Formula	Symmetry	Case	Functional	Remark	Shortest Ti–Al bond length at peak stress among bonds present in the unstrained crystal [Å]	Longest Ti-Al distance at maximum stress among pairs that are neighbours in the undeformed lattice [Å]	Shortest Ti–Ti bond length at peak stress among bonds present in the unstrained crystal [Å]	Longest Ti–Ti bond length at peak stress (bonds as defined in the unstrained crystal) [Å]	Shortest Al–Al bond length at peak stress among bonds present in the unstrained crystal [Å]	Longest Al–Al bond length at peak stress (bonds as defined in the unstrained crystal) [Å]
tetragonal titanium monoaluminide	P4/mmm	L10, [001] uniaxial tension superposed on 2 GPa hydrostatic tension, other stresses relaxed, stress and strain zeroed at the hydrostatic state	r2SCAN	past the first instability in r2SCAN	3.35	3.35	2.68	2.68	2.68	2.68